| Formula | Symmetry | Method | avg. Bader charge (U) [e] | avg. Bader charge (N) [e] | avg. Bader charge (H) [e] |
|---|---|---|---|---|---|
| UNH | R-3m | r2SCAN meta-GGA | 2.19 | -1.57 | -0.62 |